Calculated properties

## AgZn3 (P63/mmc)
r2SCAN results
volume: 14.8 Å^3/atom

## RbSrAs (P4/nmm)
r2SCAN results
volume: 39.7 Å^3/atom